With r2SCAN with HSE06 band edges, we obtain for ErGa₂/Si(110) (remark: this method failed its lab check; 4f levels left out) an n-type barrier height of 0.42 eV and a p-type barrier height of 0.70 eV. With r2SCAN with HSE06 band edges, we obtain for MoNi₄/SiGe(001) (remark: this method failed its lab check) an n-type barrier height of 0.67 eV and a p-type barrier height of 0.37 eV.